Simulation summary

formula  symmetry  functional  remark  result
K2SiP2  Ibam  r2SCAN+rVV10  -  single-crystal elastic constant C11 44.8 GPa; single-crystal elastic constant C12 18.4 GPa; single-crystal elastic constant C13 12.4 GPa; single-crystal elastic constant C22 55.4 GPa; single-crystal elastic constant C23 6.1 GPa; single-crystal elastic constant C33 93.5 GPa
Sc2Co3Si  P63/mmc  r²SCAN  -  single-crystal elastic constant C11 261 GPa; single-crystal elastic constant C12 125 GPa; single-crystal elastic constant C13 63.2 GPa; single-crystal elastic constant C33 225 GPa; single-crystal elastic constant C44 51.0 GPa
sodium tetrahydroxocuprate  Pna2_1  r²SCAN  -  effective mass of holes in the a direction 2.9 mₑ; effective hole mass parallel to b 3.3 mₑ; hole effective mass along the c axis 13 mₑ
CsTlCuCl6  C2  r2SCAN+rVV10  -  Cu spin moment magnitude (with SOC) 0.58 μ_B; net spin moment with SOC 1.00 μB per formula unit
Au6SnSb2  Fdd2  r²SCAN  -  total DOS at the Fermi energy calculated with SOC 0.33 per eV per atom
C32H20Cu2Mo4N4O17  P-1  r2SCAN+rVV10  -  single-crystal elastic constant C44 14.7 GPa; single-crystal elastic constant C55 7.8 GPa; single-crystal elastic constant C66 11.4 GPa; single-crystal elastic constant C14 0.7 GPa; single-crystal elastic constant C15 1.5 GPa; single-crystal elastic constant C16 -5.6 GPa
TlBiCdTe3  P2_1/m  r2SCAN+rVV10  -  volume per atom 34.5 Å3/atom
Ti4MoBi  C2/m  r²SCAN  -  optical dielectric constant (real part, 633 nm) 4.4; absorptive part ε2 of the complex permittivity for 633 nm light 25
potassium hexachlorotellurate(IV)  P2_1/c  r2SCAN+rVV10  -  zz component of the K electric-field-gradient tensor in its principal axis system 0.53 ×10²¹ V/m²; ηQ(K) 0.89; magnitude of the K quadrupole coupling constant 0.779 MHz; highest pure quadrupole resonance frequency of potassium 0.438 MHz; zz component of the Te electric-field-gradient tensor in its principal axis system -1.26 ×10²¹ V/m²; ηQ(Te) 0.19
Er3Ru4Ge13  Pm-3n  r²SCAN  metallic, and in good metals electrons carry most of the heat  K/μ 2.00; longitudinal speed of sound 4.88 km s⁻¹; speed of sound (transverse waves) 2.67 km s⁻¹; average acoustic velocity 2.98 km s⁻¹; Debye temperature (ΘD) 339 K; minimum lattice thermal conductivity 0.83 W/mK
C6H5IO  P2_1/c  r2SCAN+rVV10  -  occupation n_5p per I atom 3.7; centroid of the occupied I 5p PDOS (E_VBM = 0) -3.42 eV
DyAu3Al7  R-3c  r²SCAN  -  colour parameter L* 81; a* (CIELAB colour) 0.00; CIE 1976 b* coordinate 0.00; CIELAB chroma C* 0.00